Ta$_7$Co in Im$\bar{3}$m by HSE12s => computed E$_{gap}$ 0.00 eV
Fe$_{13}$Ge$_3$ in Pm$\bar{3}$m, +3% uniaxial strain along [111] by MS1 => computed E$_{gap}$ 0.00 eV
CrAs$_2$ in Cmc2$_1$ by rSCAN => computed E$_{gap}$ 0.00 eV
Cd$_7$Cu in Fmmm, on the lattice of Ag7Cu by HSE06 hybrid DFT => computed E$_{gap}$ 0.00 eV
GeCl$_3$ in R$\bar{3}$ by HSE06+D3 => computed E$_{gap}$ 4.88 eV
Hg5ZnS2Te4 in P3m1, +2% uniaxial strain along [1-100], other dimensions held by r2SCAN meta-GGA => computed E$_{gap}$ 0.00 eV
Gd$_3$Pb$_7$ in Cmmm by HSE06 hybrid DFT => computed E$_{gap}$ 0.00 eV
PbS$_2$ in P4$_2$/nmc by r2SCAN+D3(BJ) (remark: doubtful: it relaxed to a cell whose proportions differ from the given one's by over 8%) => computed E$_{gap}$ 0.00 eV
Mg2Pb3S3Se2 in Imm2, at 8 GPa by HSE06 hybrid DFT => computed E$_{gap}$ 0.69 eV
PbS in Cmcm by HSE06 hybrid DFT => computed E$_{gap}$ 1.56 eV; vs lab value: PbS (galena, Fm-3m): band gap = 0.4 eV
FeAg2ZnO4 in P2/m, spins parallel by DFT (PBEsol) => computed E$_{gap}$ 0.00 eV
Pb2SnSTe2 in I4/mmm, at 4.5 GPa by mBJ => computed E$_{gap}$ 0.34 eV
VOCl$_2$ in C2/m, on the lattice of NbOCl2 by PBEsol+DMFT => computed E$_{gap}$ 0.00 eV
YZn$_3$Al$_2$ in Cmmm, on the lattice of YCu3Al2 by BLYP => computed E$_{gap}$ 0.00 eV
ordered Hf$_{0.5}$Ti$_{0.5}$S$_{1.5}$Se$_{0.5}$ in Cm, +5.4% shear strain between [001] and [010] by r2SCAN+D3(BJ) => computed E$_{gap}$ 0.37 eV
Ba2AgIn7 in P-4m2 by LAK => computed E$_{gap}$ 0.00 eV
Ir$_2$SbAsS$_2$ in P2$_1$, +4.5% shear strain between [100] and [010] by HSE06 hybrid DFT => computed E$_{gap}$ 2.03 eV
C6H12N3OP in R3m by HSE06+D3 => computed E$_{gap}$ 5.44 eV
K4HgP2 in R-3m by DFT-LDA => computed E$_{gap}$ 0.81 eV
InAlS$_2$Se in Cmc2$_1$, +1.5% biaxial strain in the (010) plane by HSE06+D3 => computed E$_{gap}$ 2.47 eV
B$_7$NP$_6$ in I$\bar{4}$m2, +3% biaxial strain in the (001) plane by HSE06 hybrid DFT => computed E$_{gap}$ 1.26 eV
ZrS$_3$ in Cmcm by HSE06+D3 => computed E$_{gap}$ 1.87 eV; vs lab value: ZrS3 (ZrSe3 type, P21/m): optical gap = 2.2 eV (optical absorption)
MnAt2 in C2/m by DFT-LDA => computed E$_{gap}$ 1.27 eV
HfSn$_2$S$_4$Se$_2$ in P$\bar{3}$m1 by rev-vdW-DF2 => computed E$_{gap}$ 0.61 eV
Cu2CdSnS2Se2 in Fmm2 by GW (G0W0 from r2SCAN) => computed E$_{gap}$ 0.40 eV
KAgO$_2$ in Pmmm, -3% biaxial strain in the (001) plane, other dimensions held by TASK => computed E$_{gap}$ 1.39 eV
CH3SiNO in Pnma, at 2 GPa by GW (G0W0 from HSE06) => computed E$_{gap}$ 9.03 eV
YCu$_2$P$_2$Te$_2$O$_4$ in I4/mmm by r2SCAN+D3(BJ) => computed E$_{gap}$ 0.00 eV
Cu$_2$MoTe$_4$ in I$\bar{4}$2m by HSE06 hybrid DFT => computed E$_{gap}$ 0.70 eV
Ca$_2$Ir$_2$Pb in Immm by SCAN => computed E$_{gap}$ 0.00 eV
In$_2$SSe$_2$ in R3m, on the lattice of Sb2SSe2 by HSE06+D3(BJ) => computed E$_{gap}$ 1.04 eV
La$_2$Y$_2$PtCu$_3$ in Pmm2, Pmm2 order with 75% unlike pairs by BEEF-vdW => computed E$_{gap}$ 0.00 eV